## SiOCH model surface of methylated a-SiO2 (2.8 Si-CH3/nm², 1.4 OH/nm²), reaction O-H* + Ru(tmm)(CO)3 → O-Ru(CO)3(tmm·H)* (Ru(tmm)(CO)3 = tricarbonyl(trimethylenemethane)ruthenium) at a full inhibitor layer of butyl(dimethylamino)dimethylsilane (bound by SiMe2(nBu)(NMe2) + H* → SiC6H15* + C2H7N; 0.7 per nm²), cell footprint 1.45 nm², gas pressure set to 10 Pa
transition-state theory on HSE06-D3(BJ)//r²SCAN+rVV10 results
remark: not checked against measurements; a higher saddle may lie on the way; an unconfirmed saddle; one patch of a glass that a learned potential made; the product can fall back, so it assumes a further step that takes 1 s; the slab may have a lower form; with estimated vibrations
log10 of the site-normalized net reaction rate in s⁻¹ at 150 °C, with competing channels neglected: -16.6
log10 of the site-normalized net reaction rate in s⁻¹ at 250 °C, with competing channels neglected: -16.1
log10 of the site-normalized net reaction rate in s⁻¹ at 350 °C, with competing channels neglected: -15.7